DFT results

With r2SCAN+rVV10 with HSE06 band edges, we obtain for a Sr2NBr(10-14) [R-3m]/AgAlS2(101) [I-42d] heterostructure a valence offset (film less substrate) of 1.34 eV and a conduction offset (film less substrate) of 1.03 eV.

With r2SCAN+rVV10 with HSE06 band edges, we obtain for Pm-3m BaZrO3(100) on Fm-3m MgSe(100) a valence offset (film less substrate) of -2.23 eV and a conduction offset (film less substrate) of -0.0881 eV.

Calculations on a Ba2OTe(001) [P4/nmm]/TaON(100) [P2_1/c] heterostructure with r2SCAN+rVV10 with HSE06 band edges yield a valence offset (film less substrate) of 2.06 eV and a conduction offset (film less substrate) of 1.40 eV.

With r2SCAN+rVV10 with HSE06 band edges, we obtain for F-43m ScPdSb(110) on Pm-3m SrTiO3(110) a valence offset (film less substrate) of 3.44 eV and a conduction offset (film less substrate) of 0.501 eV.